compound	symmetry	theory	result	experiment
B1 O3 P1 Sr3	P63/mmc, no. 194	r²SCAN	electron DOS mass 0.37 m0; m*_e along the lightest axis 0.34 m0; electron effective mass in the heaviest direction 0.51 m0; energy separation to the next conduction band at the CBM 0.31 eV; hole density-of-states effective mass 6.72 m0; minimum eigenvalue of the hole effective-mass tensor 0.41 m0	-
bismuth sulfoiodide (BiSI)	Pnma, no. 62	r²SCAN	electron DOS mass 1.45 m0; lightest-direction m_e* (r2SCAN) 0.30 m0; electron effective mass in the heaviest direction 1.12 m0; energy separation to the next conduction band at the CBM 0.14 eV; hole density-of-states effective mass 2.28 m0; minimum eigenvalue of the hole effective-mass tensor 0.74 m0	-
Sr3In2As4	C2/c	r2SCAN+rVV10	electron DOS mass 0.19 m0; m*_e along the lightest axis 0.14 m0; electron effective mass in the heaviest direction 0.49 m0; energy separation to the next conduction band at the CBM 0.40 eV; hole density-of-states effective mass 0.36 m0; minimum eigenvalue of the hole effective-mass tensor 0.16 m0	-
As2 Ge1 S6 Tl2	P-3, no. 147	r²SCAN	electron DOS mass 0.39 m0; m*_e along the lightest axis 0.31 m0; electron effective mass in the heaviest direction 0.44 m0; energy separation to the next conduction band at the CBM 1.62 eV; hole density-of-states effective mass 4.87 m0; minimum eigenvalue of the hole effective-mass tensor 0.88 m0	-
Cl3 In2 Na1	Cmmm, no. 65	r2SCAN+rVV10	electron DOS mass 0.81 m0; m*_e along the lightest axis 0.20 m0; electron effective mass in the heaviest direction 1.55 m0; energy separation to the next conduction band at the CBM 1.76 eV; hole density-of-states effective mass 0.24 m0; minimum eigenvalue of the hole effective-mass tensor 0.18 m0	-
Na2Pb2O3	C2/m	r²SCAN	electron DOS mass 0.80 m0; m*_e along the lightest axis 0.47 m0; electron effective mass in the heaviest direction 0.82 m0; energy separation to the next conduction band at the CBM 1.04 eV; hole density-of-states effective mass 4.48 m0; minimum eigenvalue of the hole effective-mass tensor 2.11 m0	-
F4 K3 Tl1	Fmm2, no. 42	r²SCAN	electron DOS mass 2.96 m0; m*_e along the lightest axis 0.71 m0; electron effective mass in the heaviest direction 2.35 m0; energy separation to the next conduction band at the CBM 0.73 eV; hole density-of-states effective mass 2.01 m0; minimum eigenvalue of the hole effective-mass tensor 0.57 m0	-
Ga4 Ge1 S4 Si1	R3m, no. 160	r2SCAN+D4	electron DOS mass 0.71 m0; minimum energy separation to the next conduction band for states near the CBM 0.18 eV; m*_e along the lightest axis 0.38 m0; electron effective mass in the heaviest direction 1.22 m0; energy separation to the next conduction band at the CBM 0.48 eV; hole density-of-states effective mass 1.15 m0	-
Cu1 Rb1 Sc2 Se4	Cmcm, no. 63	r2SCAN+rVV10	electron DOS mass 1.46 m0; m*_e along the lightest axis 0.40 m0; electron effective mass in the heaviest direction 3.13 m0; energy separation to the next conduction band at the CBM 0.13 eV; hole density-of-states effective mass 0.70 m0; minimum eigenvalue of the hole effective-mass tensor 0.32 m0	-
potassium auride (KAu)	Fm-3m, no. 225	r²SCAN	electron DOS mass 1.087 m0; m*_e along the lightest axis 0.362 m0; electron effective mass in the heaviest direction 0.362 m0; energy separation to the next conduction band at the CBM 3.34 eV; hole density-of-states effective mass 14.615 m0; minimum eigenvalue of the hole effective-mass tensor 2.686 m0	-
Ca1 Ga2 O6 Si1	P21/c, no. 14	r²SCAN	electron DOS mass 0.39 m0; m*_e along the lightest axis 0.37 m0; electron effective mass in the heaviest direction 0.41 m0; energy separation to the next conduction band at the CBM 2.27 eV; hole density-of-states effective mass 5.26 m0; minimum eigenvalue of the hole effective-mass tensor 3.29 m0	-
BaAg2S2	I41/amd	r²SCAN	electron DOS mass 0.97 m0; m*_e along the lightest axis 0.35 m0; electron effective mass in the heaviest direction 0.77 m0; energy separation to the next conduction band at the CBM 0.00 eV; hole density-of-states effective mass 1.65 m0; minimum eigenvalue of the hole effective-mass tensor 0.59 m0	-
strontium cerate (SrCeO3)	Pnma, no. 62	r²SCAN	electron DOS mass 44.85 m0; energy separation to the next conduction band at the CBM 0.03 eV; hole density-of-states effective mass 5.23 m0; minimum eigenvalue of the hole effective-mass tensor 3.06 m0; maximum eigenvalue of the hole effective-mass tensor 3.64 m0; VB1–VB2 splitting at the VBM 0.06 eV	-
potassium zirconate (K2ZrO3)	C2/m, no. 12	r²SCAN	electron DOS mass 1.21 m0; m*_e along the lightest axis 0.87 m0; electron effective mass in the heaviest direction 1.42 m0; energy separation to the next conduction band at the CBM 0.55 eV; hole density-of-states effective mass 2.38 m0; minimum eigenvalue of the hole effective-mass tensor 1.58 m0	-
Ag1 In3 K2 Se6	C2/c, no. 15	r2SCAN+rVV10	electron DOS mass 0.21 m0; m*_e along the lightest axis 0.20 m0; electron effective mass in the heaviest direction 0.25 m0; energy separation to the next conduction band at the CBM 0.72 eV; hole density-of-states effective mass 3.79 m0; minimum eigenvalue of the hole effective-mass tensor 0.86 m0	-
ordered CuI0.5Cl0.5	P-3m1, no. 164	r2SCAN+rVV10	electron DOS mass 0.27 m0; m*_e along the lightest axis 0.27 m0; electron effective mass in the heaviest direction 0.28 m0; energy separation to the next conduction band at the CBM 1.48 eV; hole density-of-states effective mass 2.88 m0; minimum eigenvalue of the hole effective-mass tensor 0.84 m0	-
ordered GaSe0.5S0.5	Pnma, no. 62	r2SCAN+D4	electron DOS mass 0.64 m0; minimum energy separation to the next conduction band for states near the CBM 0.00 eV; m*_e along the lightest axis 0.28 m0; electron effective mass in the heaviest direction 0.91 m0; energy separation to the next conduction band at the CBM 0.16 eV; hole density-of-states effective mass 1.01 m0	-
Ba1 F1 Mn1 Sb1	P4/nmm, no. 129	r²SCAN	electron DOS mass 3.55 m0; m*_e along the lightest axis 1.75 m0; electron effective mass in the heaviest direction 3.55 m0; energy separation to the next conduction band at the CBM 0.00 eV; hole density-of-states effective mass 3.21 m0; minimum eigenvalue of the hole effective-mass tensor 0.42 m0	-
antimony phosphate (SbPO4)	P21/m, no. 11	r²SCAN	electron DOS mass 3.48 m0; m*_e along the lightest axis 1.28 m0; electron effective mass in the heaviest direction 4.91 m0; energy separation to the next conduction band at the CBM 0.42 eV; hole density-of-states effective mass 1.79 m0; minimum eigenvalue of the hole effective-mass tensor 0.67 m0	-
beta-tellurium monoiodide	-	r2SCAN+rVV10	electron DOS mass 0.72 m0; m*_e along the lightest axis 0.17 m0; electron effective mass in the heaviest direction 5.89 m0; energy separation to the next conduction band at the CBM 0.06 eV; hole density-of-states effective mass 2.43 m0; minimum eigenvalue of the hole effective-mass tensor 0.93 m0	-
chromium antimony trisulfide (CrSbS3)	Pnma, no. 62	r²SCAN	electron DOS mass 1.41 m0; m*_e along the lightest axis 0.71 m0; electron effective mass in the heaviest direction 2.93 m0; energy separation to the next conduction band at the CBM 0.00 eV; hole density-of-states effective mass 0.60 m0; minimum eigenvalue of the hole effective-mass tensor 0.62 m0	-
Li2CdSnS4	Pmn21	r2SCAN+rVV10	electron DOS mass 0.29 m0; m*_e along the lightest axis 0.24 m0; electron effective mass in the heaviest direction 0.35 m0; energy separation to the next conduction band at the CBM 0.65 eV; hole density-of-states effective mass 2.22 m0; minimum eigenvalue of the hole effective-mass tensor 1.27 m0	-
Ca1 In2 P2	R-3m, no. 166	r²SCAN	electron DOS mass 0.58 m0; m*_e along the lightest axis 0.20 m0; electron effective mass in the heaviest direction 0.35 m0; energy separation to the next conduction band at the CBM 0.51 eV; hole density-of-states effective mass 0.39 m0; minimum eigenvalue of the hole effective-mass tensor 0.09 m0	-
tungsten trioxide (WO3)	I4mm, no. 107	r2SCAN+D4	electron DOS mass 1.45 m0; minimum energy separation to the next conduction band for states near the CBM 3.72 eV; m*_e along the lightest axis 0.22 m0; energy separation to the next conduction band at the CBM 4.05 eV; hole density-of-states effective mass 4.48 m0; minimum splitting between the top two valence bands near the VBM 1.11 eV	WO3 (P21/c): electron mass 0.9 m_e (298 K, approximate value)